Computed values

formula & symmetry & system & method & atomic volume [Å3/atom] \\
\hline
Pb2Cd2Se2TeS & Pm & 1 + 1 superlattice & DFT-PBEsol & 27 \\
rhombohedral HfNbCN & R3m, No. 160 & m/n superlattice, m = 4, n = 4 & DFT-r2SCAN & 11 \\
cubic Mg$_{2}$LiAu & Fm-3m, No. 225 & m/n superlattice, m = 1, n = 1 & DFT-PBE & 18 \\
Hg2Zn2TeSSe2 & P3m1 & 3 + 3 superlattice & Stillinger-Weber (force field) & 26 \\